{"formula": "AsCoS", "sg": "P2₁3, cubic", "case": "temperature: 300", "xc": "Boltzmann equation in PET-OMat, on a structure that the potential relaxed and DFT didn't", "off-diagonal share of the lattice thermal conductivity at 300 K in an MLIP-based BTE calculation [%]": 1, "τ_4ph⁻¹/τ_tot⁻¹ for heat-carrying phonons at T = 300 K (machine-learned potential, Boltzmann equation) [%]": 3, "Λ50 at 300 K (phonon BTE, MLIP) [nm]": 76.5}
{"formula": "Ba3OsON4", "sg": "I4cm", "case": "temperature: 300", "xc": "Boltzmann equation in PET-MAD, on a structure that the potential relaxed and DFT didn't", "off-diagonal share of the lattice thermal conductivity at 300 K in an MLIP-based BTE calculation [%]": 25, "τ_4ph⁻¹/τ_tot⁻¹ for heat-carrying phonons at T = 300 K (machine-learned potential, Boltzmann equation) [%]": 15, "Λ50 at 300 K (phonon BTE, MLIP) [nm]": 5.3}
{"formula": "BaF₄N₂Th₂", "sg": "I4/mmm, tetragonal", "case": "temperature: 300", "xc": "Boltzmann equation in PET-MAD, on a structure that the potential relaxed and DFT didn't", "off-diagonal share of the lattice thermal conductivity at 300 K in an MLIP-based BTE calculation [%]": 7, "τ_4ph⁻¹/τ_tot⁻¹ for heat-carrying phonons at T = 300 K (machine-learned potential, Boltzmann equation) [%]": 7, "Λ50 at 300 K (phonon BTE, MLIP) [nm]": 8.5}
{"formula": "Cd₂O₄Pb", "sg": "Pbam, orthorhombic", "case": "temperature: 300", "xc": "Boltzmann equation in PET-MAD, on a structure that the potential relaxed and DFT didn't", "off-diagonal share of the lattice thermal conductivity at 300 K in an MLIP-based BTE calculation [%]": 8, "τ_4ph⁻¹/τ_tot⁻¹ for heat-carrying phonons at T = 300 K (machine-learned potential, Boltzmann equation) [%]": 6, "Λ50 at 300 K (phonon BTE, MLIP) [nm]": 23.8}
{"formula": "Br₂F₂GaRb", "sg": "P4/mmm, tetragonal", "case": "temperature: 300", "xc": "Boltzmann equation in PET-MAD, on a structure that the potential relaxed and DFT didn't", "off-diagonal share of the lattice thermal conductivity at 300 K in an MLIP-based BTE calculation [%]": 6, "τ_4ph⁻¹/τ_tot⁻¹ for heat-carrying phonons at T = 300 K (machine-learned potential, Boltzmann equation) [%]": 14, "Λ50 at 300 K (phonon BTE, MLIP) [nm]": 6.5}
{"formula": "half-Heusler ScPdSb", "sg": "F-43m", "case": "temperature: 300", "xc": "Boltzmann equation in PET-MAD, on a structure that the potential relaxed and DFT didn't", "off-diagonal share of the lattice thermal conductivity at 300 K in an MLIP-based BTE calculation [%]": 1, "τ_4ph⁻¹/τ_tot⁻¹ for heat-carrying phonons at T = 300 K (machine-learned potential, Boltzmann equation) [%]": 7, "Λ50 at 300 K (phonon BTE, MLIP) [nm]": 73.7}
{"formula": "Ce₃N₄", "sg": "R3̄m, rhombohedral", "case": "temperature: 300", "xc": "Boltzmann equation in PET-OMat, on a structure that the potential relaxed and DFT didn't", "off-diagonal share of the lattice thermal conductivity at 300 K in an MLIP-based BTE calculation [%]": 10, "τ_4ph⁻¹/τ_tot⁻¹ for heat-carrying phonons at T = 300 K (machine-learned potential, Boltzmann equation) [%]": 8, "Λ50 at 300 K (phonon BTE, MLIP) [nm]": 15.9}
{"formula": "SrBi2O6", "sg": "P-31m", "case": "temperature: 300", "xc": "Boltzmann equation in PET-MAD, on a structure that the potential relaxed and DFT didn't", "off-diagonal share of the lattice thermal conductivity at 300 K in an MLIP-based BTE calculation [%]": 3, "τ_4ph⁻¹/τ_tot⁻¹ for heat-carrying phonons at T = 300 K (machine-learned potential, Boltzmann equation) [%]": 6, "Λ50 at 300 K (phonon BTE, MLIP) [nm]": 36.9}